Computed values

Task: estimate the rev-vdW-DF2 result for MoH2Cp2 adsorbed on Mo(110) precovered with 10.3 CO per nm² (surface cell area 1.75 nm²) (remark: this method missed its lab check on clean surfaces; an adsorbate's ring lies on the surface, and has nearly left its metal; an adsorbed state may be short-lived; it may split as it lands).
Answer: coverage-induced change in adsorption energy from the clean surface (positive if weaker) 2.40 eV

Q: What does optB88-vdW//rev-vdW-DF2 give for N2H4/Ru(10-15) with 1.8 acac nm⁻² preadsorbed (1.69 nm² cell, acac: acetylacetonate) (remark: the same calculation in rev-vdW-DF2 missed its lab check on clean surfaces; the clean surface's cell may differ in width)?
A: The coverage-induced change in adsorption energy from the clean surface (positive if weaker) is -0.45 eV.

Q: What does RPBE//rev-vdW-DF2 give for NH2(ads) on Ir(111) precovered with cyclopentadienyl (Cp) groups at 1.2 per nm² (surface cell area 1.61 nm²) (remark: the same calculation in rev-vdW-DF2 missed its lab check on clean surfaces; the clean surface's cell may differ in width)?
A: The coverage-induced change in adsorption energy from the clean surface (positive if weaker) is 0.20 eV.

Task: estimate the RPBE//rev-vdW-DF2 result for Rh(CH2CHCH2)3 adsorbed on Rh(111) already carrying 5.7 NH adsorbates per square nanometre (surface cell area 1.57 nm²) (remark: the same calculation in rev-vdW-DF2 missed its lab check on clean surfaces; an adsorbed state may be short-lived; it may split as it lands; it binds differently on the clean surface).
Answer: coverage-induced change in adsorption energy from the clean surface (positive if weaker) -0.19 eV